{"formula": "TiS₂", "sg": "P3̄m1, no. 164", "case": "neutral S interstitial, 27 atoms/cell", "xc": "LDA", "DOS near E_F (about ±0.4 eV) [states/eV per atom]": 0.321}
{"formula": "Si₆C₅Ge", "sg": "P1, no. 1", "case": "Sb-on-Ge substitution, 1 in every 4 substituted", "xc": "r2SCAN", "DOS near E_F (about ±0.4 eV) [states/eV per atom]": 0.093}
{"formula": "TiAu₂", "sg": "I4/mmm, no. 139", "xc": "PBEsol", "DOS near E_F (about ±0.4 eV) [states/eV per atom]": 0.687, "spin polarization ratio near the Fermi energy [%]": 18.94, "largest single-site spin moment (m_max) [μ_B]": 0.228}
{"formula": "FeSiAs", "sg": "F4̄3m, no. 216", "case": "neutral Si vacancy, 24 atoms/cell", "xc": "PBE", "DOS near E_F (about ±0.4 eV) [states/eV per atom]": 0.869}